Compound, System, Theory, Si-B Wiberg bond order (bond to the leaving group), Intrinsic atomic orbital charge on the central Si [e], Intrinsic atomic orbital charge on the leaving B [e]
second transition state in the aqueous oxidation of the Si-B bond of SiF3-BH3⁻ (a cluster model of boron-doped silicon) by peracetic acid, "3 further explicit waters, etchant at 1 mol/L, multistep oxidation; at this point: B-O forms, Si-B breaks, O-O breaks and H transfer", ωB97M-V/SMD//B3LYP-D4, 0.80, 1.74, -0.77